Calculated properties

With RPBE//rev-vdW-DF2, we obtain for the reaction step from Al(CH3)2* and MoBr4* to Al(CH3)2Br* and MoBr3* on the Mo(110) facet (remark: only an estimate, as no saddle converged; a reactant or product has no intact minimum) an E_act vs. separately adsorbed reactants of 1.01 eV.
Calculations on the etch step (*Si)2(*SiH)Si(OH) + HF(g) → (*Si)(*SiH)SiF(OH) + *SiH (HF breaking the Si-Si back bond) on Si(100)-(2×1), with one OH and one H on each dimer, and every OH on the same side of the row (1.18 nm² cell) with rev-vdW-DF2//r2SCAN+rVV10 (remark: not checked against measurements) yield an adsorption energy of the reactant in the initial state, negative when bound of -0.69 eV, an energy change from the separated reactants to the product of -0.77 eV and a reaction energy from the separated reactants to the product, at the best site found of -0.86 eV.
With rev-vdW-DF2, we obtain for the reaction AlF* → Al* + F* on Al/Rh-terminated RhAl(110) (remark: this method missed its lab check) a forward barrier Ea,fwd, referenced to the adsorbed reactant of 1.56 eV and a transition-state energy relative to the gas-phase reactant of -1.33 eV.
Calculations on an O atom (bonded to 1 Ga and 3 Zn; 2.82 Å from the defect) at an O vacancy holding one H (charge -1; as H on metal; the missing O was bonded to 2 Ga and 2 Zn; nearest metals Ga at 1.5 Å, Ga at 1.6 Å, Zn at 1.9 Å, Zn at 2.4 Å and Zn at 2.9 Å) in amorphous Ga-Zn oxide (Ga:Zn = 1:1) with HSE06 on r2SCAN geometries (remark: such values missed their lab check; a learned potential made the glass; metals trap two of the electrons, and in HSE06 such forms are almost never as stable as charge +1) yield a ¹⁷O quadrupole coupling C_Q (eQV_zz/h) of -3.09 MHz.